{"formula": "orthorhombic trilithium niobate", "sg": "No. 31", "case": "element: Li", "xc": "harmonic phonons in HSE06 (as a correction to r²SCAN's)", "root-mean-square displacement of Li along one axis at 0 K by HSE06 [Å]": 0.082, "root-mean-square displacement of Li along one axis at 298 K by HSE06 [Å]": 0.112}
{"formula": "monoclinic dilithium peroxide", "sg": "No. 12", "case": "element: Li", "xc": "harmonic phonons in HSE06 (as a correction to r²SCAN's)", "root-mean-square displacement of Li along one axis at 0 K by HSE06 [Å]": 0.0812, "root-mean-square displacement of Li along one axis at 298 K by HSE06 [Å]": 0.110}